unterminated amorphous InGaZnO4, recoil ejection of O from the surface, one trajectory with 7.416 eV imparted along the outward normal to O lying 0.38 Å below the uppermost atom and held to the surface by 2 O-Ga bonds, 1.16 nm² surface cell at 0 K by r²SCAN molecular dynamics (remark: a learned potential made the glass) → force on O at 5.94 fs (positive back toward the surface) 5.24 eV/Å, force on O at 13.4 fs (positive back toward the surface) 4.97 eV/Å, force on O at 23.64 fs (positive back toward the surface) 1.34 eV/Å, force on O at 33.7 fs (positive back toward the surface) 0.87 eV/Å, force on O at 49.91 fs (positive back toward the surface) 0.43 eV/Å, force on O at 65.3 fs (positive back toward the surface) 0.18 eV/Å
bare tetragonal SrTiO3(001), SrO-ended, recoil ejection of O from the surface, kick along the outward normal to the O atom, which has 1 O-Ti and 4 O-Sr bonds to the surface and is outermost, 1.21 nm² cell at 0 K, one trajectory after a recoil of 10.05 eV by r²SCAN molecular dynamics (remark: the fragment may still share charge with the slab where its flight was stopped) → force on O at 45.57 fs (positive back toward the surface) 0.85 eV/Å, force on O at 53.79 fs (positive back toward the surface) 0.64 eV/Å
adsorbate-free α-Al2O3(1-102), recoil ejection of O from the surface, one trajectory with 13.66 eV imparted along the outward normal to O lying 0.92 Å below the uppermost atom and held to the surface by 4 O-Al bonds, 1.22 nm² surface cell at 0 K by r²SCAN molecular dynamics → force on O at 4.26 fs (positive back toward the surface) 3.75 eV/Å, force on O at 8.84 fs (positive back toward the surface) 4.65 eV/Å, force on O at 13.08 fs (positive back toward the surface) 4.78 eV/Å, force on O at 18.97 fs (positive back toward the surface) 3.80 eV/Å, force on O at 26 fs (positive back toward the surface) 2.23 eV/Å, force on O at 32.81 fs (positive back toward the surface) 2.12 eV/Å
bare bixbyite In2O3(111), recoil ejection of O from the surface, kick 50° from the outward normal at a random open azimuth to the outermost O, which has 3 O-In bonds to the surface, 1.78 nm² cell at 0 K, single trajectory after a 7.885 eV recoil by r²SCAN molecular dynamics → force on O at 8.68 fs (positive back toward the surface) 1.84 eV/Å, force on O at 19.33 fs (positive back toward the surface) 1.73 eV/Å, force on O at 32.54 fs (positive back toward the surface) 1.41 eV/Å, force on O at 52.5 fs (positive back toward the surface) 0.42 eV/Å